## K₂Li₂SeTe (space group P4mm), uniaxially strained by -1.2% along [110]
DFT (PBEsol) results
lowest optical phonon at the zone centre (negative if imaginary): 78.81 cm⁻¹
mean electronic relative permittivity: 4.397
long-wavelength refractive index (mean over directions): 2.097

## Hf₂RuPd (space group Fm-3m)
hybrid DFT (HSE06) results
remark: without LO-TO splitting
highest zone-center phonon: 153 cm⁻¹

## CsKMgSe2 (space group I-4m2)
DFT (r2SCAN) results
formation energy: -1.15 eV per atom

## ScAlN₂ (space group P4/mmm), pressurized to 1.5 GPa
DFT (PBEsol) results
computed band gap: 0.56 eV

## Sr₂ThLi₂S₅ (space group C2/m)
SevenNet-l3i5 (machine-learned potential) results
formation energy: -1.86 eV per atom

## WMo₂C₃ (space group Amm2)
DFT (LDA) results
density of states within about 0.2 eV of the Fermi level: 0.194 states/eV per atom

## Hg₂AsI₂ (space group P-1)
r²SCAN+D3(BJ) results
longest distance from I to its first shell of neighbours: 2.757 Å

## AgCuHgSiS₄ (space group I-4)
DFT (PBEsol) results
electron effective mass: 0.11 electron masses

## rhombohedral potassium niobate, (0001) biaxial strain, ε∥ = +2%, ε⊥ = 0
DFT (r2SCAN) results
energy relative to the unstrained cell: 9.532 meV/atom
mean in-plane stress, positive in tension: 5.494 GPa

## RbCdClBr₂ (space group P2₁/m), (001) biaxial strain, ε∥ = +1.5%, ε⊥ = 0
DFT (PBEsol) results
computed smallest direct gap: 3.019 eV

## W₃VGeSi₇ (space group P4mm)
hybrid DFT (HSE06) results
remark: doubtful: it includes the strain energy of another functional's geometry
formation energy: -0.34 eV per atom

## InGaAl₃N₅ (space group R3m), under biaxial strain of +1.5% in the (0001) plane
DFT (r2SCAN) results
remark: without LO-TO splitting
highest zone-center phonon: 845 cm⁻¹